Calculated properties

- amorphous SiO2 film surface with an areal OH density of 4.1/nm², (1-ethyl-1,4-cyclohexadiene)(ethylbenzene)ruthenium adsorbed on a full inhibitor layer of acetic acid (bound by AcOH + OH* → C2H3O2* + H2O; 3.4 per nm²), cell footprint 1.45 nm²: optB88-vdW//r2SCAN+rVV10 (remark: not checked against measurements; one patch of a glass that a learned potential made; the slab has a lower form) non-dissociative adsorption energy (negative if bound) -1.08 eV
- pristine iridium (111) substrate, Zn atom (bonded to 3 Ir of the surface) of the adsorbed product of the step ZnEt* → Zn* + Et* (earlier: ZnEt2 dissociates at its bond to Et), adsorption density 0.98 nm⁻²: PBEsol ΔSCF on r2SCAN+rVV10 geometries (remark: its lab check passed, but had no case like this; its calibration, in a metal, may not carry over; the product may have lower forms) Zn 2p3/2 core-electron binding energy (CEBE) from EF on a scale anchored to one measured line 1021.10 eV
- HfO2 [No. 137], Nb substituting for Hf: HSE06 (remark: this method missed its lab check) highest thermodynamically stable charge state 1 e, lower limit of the stable charge states -1 e
- Cd–Xe pair (neutral atoms, isolated), lowest-lying state found, central collision (b = 0), energy in the centre-of-mass frame: scalar-relativistic r2SCAN (remark: not checked against measurements) distance of closest approach at 1000 eV 0.734 Å, distance of closest approach at 3000 eV 0.529 Å
- rutile TiO2, (111) film at +3% biaxial strain, space group Cc, the ideal rutile cell's axes a ≤ b, single domain at 0 K and fixed strain: r2SCAN+rVV10 with PBEsol's Born charges and ε∞ (remark: this method missed its lab check; functionals disagree on how polar it is; the cell is polar, so this may be a frozen ferroelectric's response; undoped rutile TiO2 comes out much too soft) out-of-plane differential permittivity averaged over fields from −1 to +1 MV/cm 187, through-thickness polarization induced by a 1 MV/cm field (polarity with the weaker response) 14.89 μC/cm2, electrostatic energy density stored at 1 MV/cm in the dielectrically stiffer direction along the film normal 7.00 J/cm³
- Co(cyclo[CCHCHCHCH]) adsorbed on Co(0001): r2SCAN+rVV10//rev-vdW-DF2 (remark: the same calculation in rev-vdW-DF2 missed its lab check) reaction energy of formation from solid cobalt, gaseous CH4 and gaseous H2 6.61 eV
- aqueous cleavage of the Si-Si bond of Si(AsH2)(SiH3)(OH)-SiH3 (a cluster model of silicon with arsenic) by water, direct reaction in pure water with 3 more waters included explicitly, no intermediate adduct: ωB97M-V/SMD//B3LYP-D4 (remark: this method missed its lab check; the change with temperature is unreliable) effective activation Gibbs energy at 80 °C (maximum rise above the lowest preceding minimum, reactants included) 118.6 kJ/mol, log10 k (Eyring, per bond, k in s⁻¹, 80 °C, pure water) -4.7, effective activation Gibbs energy at 160 °C (maximum rise above the lowest preceding minimum, reactants included) 132.7 kJ/mol, log10 k (Eyring, per bond, k in s⁻¹, 160 °C, pure water) -3.0
- Cl-covered Si(100)-p(2×1) with all dimers doubly occupied (one Cl per dimer Si), F atom (bonded to Hf; F-Hf 1.88 Å; one of 3 alike) of intact adsorbed HfF4, adsorption density 0.85 nm⁻²: HSE06 ΔSCF on r2SCAN+rVV10 geometries (remark: not checked against measurements; at best metastable, as a reacted form is lower) F 1s binding energy minus that of F bonded to Hf in gaseous HfF4 -2.17 eV
- cyclo-CH2CH2CH2CH2CH2CH adsorption structure on Ru(10-11): rev-vdW-DF2 closest C(ads)–Ru(surf) contact 2.19 Å, closest H(ads)–Ru(surf) contact 1.87 Å, intramolecular C–H bond length of the adsorbed species 1.18 Å, longest carbon-carbon bond length in the adsorbate 1.54 Å
- a-SiC:H with 42 at.% H (modeled as Si40C44H60), reaction Si-H + H2O → Si-OH + H2 of one molecule with one Si-H bond, one bond (1.48 Å) selected as representative, nearest neighbors of the attacked Si: H 1.48 Å, C 1.92 Å, C 1.93 Å, C 2.03 Å, leaving H bonded to 1 Si: r2SCAN+rVV10 (remark: this method missed its lab check on reaction energies; the glass is a bond-switching model) net reaction energy (zero at infinitely separated molecule and glass, byproduct evolved as free gas, exothermic negative) -0.69 eV
- cyclo[C(CHCH3)CHCHCHCH](ads) → cyclo[C(CHCH2)CHCHCHCH](ads) + H(ads) over Al-terminated RuAl (100): rev-vdW-DF2 breaking C-H bond distance at the TS 1.92 Å, ν_imag of the transition state (magnitude, slab frozen) 384 1/cm, Bader charge on the adsorbate in the transition state (net) -1.61 e, zero-point energy contribution to the forward activation barrier -0.15 eV
- low-density a-InGaZnO4 (ρ = 5.53 g/cm³), O atom (neighbours Ga at 1.82 Å (which has 4 O), Ga at 1.89 Å (3 O), In at 2.06 Å (5 O); 3.01 Å from the defect) at an O vacancy (charge 0; the missing O was bonded to 2 In, 1 Ga and 1 Zn; nearest metals Ga at 1.4 Å, Zn at 1.6 Å, In at 2.5 Å, In at 2.9 Å and Ga at 3.1 Å), 1 eV broadening, energies calibrated against the measured ZnO peak: LAK with a full core hole on r2SCAN geometries (remark: not checked against measurements; a learned potential made the glass) peak photoabsorption cross section in the single-peaked O K-edge spectrum 1.00 Mb
- gas-phase DI channel e⁻ + IrO2Cl → 2e⁻ + IrO2⁺ + Cl: ωB97M-V//ωB97X-D3(BJ) (remark: not checked against measurements) thermochemical threshold at 0 K 13.96 eV
- one Cr atom on suspended single-layer 1H-MoSe2 with a vacancy cluster of one Mo plus its six nearest-neighbour Se atoms, at the relaxed adatom position: r2SCAN+rVV10 electrons lost by Cr according to Bader charge analysis 0.65 e, Hirshfeld moment on Cr 3.95 μ_B, total magnetic moment 2 μ_B, minimum Cr–Se distance 2.56 Å, minimum Cr–Mo distance 2.83 Å
- CaSi [No. 63], N interstitial: RPBE (remark: not checked against measurements) formation energy above that of the most favorable N site, at the Ca-rich extreme where the formation energy of a native defect falls to zero 0.00 eV, formation energy above that of the most favorable N site, at the Si-rich extreme where the formation energy of a native defect falls to zero 0.00 eV, relative formation energy of N (most stable site = 0) at chemical potentials midway between the two limits 0.00 eV
- pristine tungsten (100) surface, one impact of a neutral 8 eV He atom, incident along the normal, on a line that passes 1.16 Å from W at the top and 1.63 Å from W at the top, slab at 0 K, at the moment of the greatest force on the projectile: r2SCAN+rVV10 on r2SCAN geometries (remark: not checked against measurements; one trajectory, not a mean) potential energy V (zero for the slab at rest with the projectile far away) 6.87 eV